Calculated properties

| Compound | Symmetry | Case | Method | Remark | Result |
|---|---|---|---|---|---|
| one substitutional boron atom on the molybdenum sublattice 0.1 Å beneath the Mo/Si-terminated (110) facet of tetragonal-phase MoSi2 | - | optimized geometry has B off its nominal site | RPBE on rescaled rev-vdW-DF2 geometries | the same calculation in rev-vdW-DF2 missed its lab check on pure metals; reference state: metastable, as the impurity lies lower away from the site | energy of segregation from the corresponding site 4.6 Å deep to this site (negative if favorable) -2.72 eV |
| OH⁻-mediated Si–O bond scission in the SiO2 model cluster Si(OH)2F-OSi(OH)3 in water | - | no further explicit waters, etchant at 1 mol/L, associative path | DLPNO-CCSD(T)/CBS//B3LYP-D4 plus ωB97M-V/SMD solvation | this method missed its lab check; with so few waters the separated reactants lie too high, so the etchant seems too reactive | ΔG(separated reactants → reactant complex) at 25 °C -76.7 kJ/mol; G_rel of the Si–O bond-forming, H-transfer transition state TS1 (25 °C, zero at separated reactants) -39.8 kJ/mol; relative Gibbs energy of the intermediate adduct (25 °C, separated reactants taken as zero) -82.5 kJ/mol; free energy of the second transition state (Si–O bond breaking) relative to the isolated reactants at 25 °C -44.6 kJ/mol; Gibbs free energy of the product complex relative to the separated reactants at 25 °C -59.2 kJ/mol |
| tetragonal ordered Ge0.25Si0.75 | P-4m2 | Cu_i, alloy with ordered site occupancies | HSE | a lower state may be missing; this method missed its lab check | most positive thermodynamically stable charge state 1 e; lowest stable defect charge state 0.00 e |
| wurtzite AlN with Ca on 6.25% of the cation sites and compensating vacancies on 2.08% of the N sites | - | σ = 0, monodomain, single SQS configuration, Al45Ca3N47 | r2SCAN+rVV10 | not checked against measurements | e33 2.35 C/m2; e31 -0.29 C/m2; e15 -0.33 C/m2; e31,f piezoelectric coefficient of a substrate-clamped film -1.02 C/m2 |
| a 6-atom Fe cluster on bare monoclinic HfO2(-111) | - | lowest form found, unreacted with the surface | HSE06+D3(BJ)//r2SCAN+rVV10 | the same calculation in r2SCAN+rVV10 missed its lab check; rests on an intact structure that is metastable against reacting with the surface; the program warned about an electronic state | binding energy per atom relative to isolated adatoms (positive = bound) 0.70 eV |
| amorphous InGaZnO4 with 6.9 OH per nm² | - | MoO2Cl2 adsorbed on a full inhibitor layer of butanethiol (bound by BuSH + OH* → C4H9S* + H2O; 5.2 per nm²), less one molecule per cell,, 1.16 nm² cell | rev-vdW-DF2//r2SCAN+rVV10 | not checked against measurements; one patch of a glass that a learned potential made; the slab has a lower form | molecular adsorption energy, E(surface + molecule) − E(surface) − E(molecule) -0.42 eV |
| cyclo[CH2CH2CH2CHCHCH] adsorbed on Mo(111) | - | - | RPBE//rev-vdW-DF2 | the same calculation in rev-vdW-DF2 missed its lab check | formation energy w.r.t. CH4(g) + H2(g) 6.07 eV |
| P_In point defect close to the HfO2/InP(001) interface, In-terminated on the InP side | - | 3.6 Å into the InP from interface 1, the upper cation-terminated (001) face of InP against HfO2, at a site bonded to 4 P | r²SCAN | one site in one model; includes a wider rearrangement of the stack; its depth differs with its charge; the same calculation in HSE06 missed its lab check | +2/0 trap level above the InP valence band edge 0.93 eV |
| gas-phase dissociative ionization e⁻ + RhCp(CO)(PH3) → Rh(CO)(PH3)⁺ + Cp + 2 e⁻ | - | - | B2GP-PLYP-D3(BJ)//ωB97X-D3(BJ) | not checked against measurements; a ground state's spin is unsure | 0 K thermochemical threshold energy 11.01 eV |
| O vacancy with added H near the interface of Al2O3 on GaN(0001) | - | depth 0.8 Å in a-Al2O3 from interface 1 with the Ga face (0001) of GaN | r²SCAN | one site in one model; a lower structure may be missing; includes a wider rearrangement of the stack; not checked against measurements | binding energy (positive if bound) relative to interstitial H 5.1 Å into the amorphous Al2O3 (Fermi level at mid-gap of GaN) -0.05 eV |
| third transition state in the aqueous cleavage of the Ge-Si bond of Ge(SiH3)(OH)2-SiH3 (a cluster model of SiGe) by HF2⁻ with NH4⁺ | - | 3 further explicit waters, etchant at 1 mol/L, its parts already together, associative path; at this point: H transfer | B3LYP-D4/C-PCM | - | Ge-Si bond distance (bond to the leaving group) 4.106 angstrom; imaginary frequency magnitude 897 cm-1 |
| Ru(0001), with a quarter layer of O in hcp hollows (2×2) | - | C atom (bonded to 3 H and Si; C-Si 1.86 Å; one of 2 alike) of intact adsorbed SiMe3(NEt2), coverage 0.99 per nm² | r2SCAN+rVV10 | - | d(C–H) 1.09 angstrom; perpendicular height above the outermost heavy atom of the adsorbate-free substrate 3.1 angstrom |